Calculated properties

When MnZrSe4 [C2/m] is calculated with r²SCAN+rVV10 (remark: metallic, and in good metals electrons carry most of the heat), the bulk over shear modulus is 1.80, the longitudinal sound speed is 3.23 km/s, the transverse sound speed is 1.82 km/s, the mean sound speed is 2.03 km/s, the Debye temperature is 211 K and the minimum lattice thermal conductivity is 0.47 W/(m K).
When NbCo₂Ni [P4/mmm, no. 123] is calculated with r2SCAN, the magnetisation is 0.22 T and the spin polarisation at Fermi level is -78 %.
When Ba₅Ag₄Zn [P4/mmm, no. 123] is calculated with r2SCAN, the nearest neighbours (Ba–Zn) is 3.52 Å and the nearest neighbours (Ba–Ag) is 3.53 Å.
We ran r2SCAN on SrPtAuAl2 [P4/nmm] and found that its states at Fermi level with spin-orbit coupling is 0.49 per eV per atom.